Computed values

r²SCAN gives Ag4SiGeS6 [Cm, No. 8] (under an applied pressure of 4 GPa) a hole mass (harmonic mean over directions) of 0.901 m_e. MGGAC gives Fr2TeCl6 [Fm-3m, No. 225] (under biaxial strain of +2.4% in the (110) plane) (remark: doubtful) a hole mass (harmonic mean over directions) of 3.252 m_e. MS1 gives CrAgRb2I6 [P-3m1, No. 164] (remark: doubtful) a hole mass (harmonic mean over directions) of 1.866 m_e. r²SCAN predicts that InSc6YN8 [C2/m, No. 12] (under biaxial strain of +2% in the (001) plane) has a hole mass (harmonic mean over directions) of 0.425 m_e, an energy relative to the unstrained cell of 11.58 meV/atom and a mean in-plane stress, positive in tension of 7.681 GPa. MS2 predicts that BaTeWO6 [P3, No. 143] (remark: doubtful) has a hole mass (harmonic mean over directions) of 6.155 m_e. PBEsol predicts that CdZnTe2 [P-4m2, No. 115] has a hole mass (harmonic mean over directions) of 0.161 m_e. HLE16 predicts that PtSeBr [C2/m, No. 12] (remark: doubtful) has a hole mass (harmonic mean over directions) of 1.374 m_e. vdW-DF-cx gives SnCdGeO5 [C2/c, No. 15] (remark: doubtful) a hole mass (harmonic mean over directions) of 3.631 m_e. HSE06+D3 gives C14H14Cl2CdN2O [P-1, No. 2] (remark: doubtful) a hole mass (harmonic mean over directions) of 2.455 m_e. mTASK gives La2WO6 [C2/m] (remark: doubtful) a hole mass (harmonic mean over directions) of 2.605 m_e. GAM gives Cu3ScAl2Se6 [C2] a hole mass (harmonic mean over directions) of 0.650 m_e. r²SCAN predicts that HgAu2SiSSe3 [Cm, No. 8] has a hole mass (harmonic mean over directions) of 0.456 m_e and a median energy of the optical transitions of 4.420 eV.